Simulation summary

Li4RaSb2 (R-3m)
functional: HSE06 hybrid DFT
lowest optical phonon at the zone centre (negative if imaginary): 59.81 cm⁻¹